DFT results

EuMg₁₁Si₁₂O₃₆ (#25) by DFT (r2SCAN) => formation energy from the elements -2.79 eV per atom
Co₂WN₃ (#36) by DFT (r2SCAN) => formation energy from the elements -0.09 eV per atom
SrLaV₂O₆ (#225) by DFT (r2SCAN) => formation energy from the elements -3.17 eV per atom
YHf₂Zr₁₀C₈O₈ (#12) by DFT (r2SCAN) => formation energy from the elements -2.11 eV per atom
Zr₂NbGe₂ (#65) by DFT (r2SCAN) => formation energy from the elements -0.82 eV per atom
Ca₂Ta₄C₅ (#164) by DFT (r2SCAN) => formation energy from the elements -0.47 eV per atom
yavapaiite-type BaMo(PO₄)₂ by r²SCAN+U => formation energy from the elements -2.70 eV per atom
Li2Hf3Te7 (R3) by r²SCAN+rVV10 => formation energy from the elements -0.99 eV per atom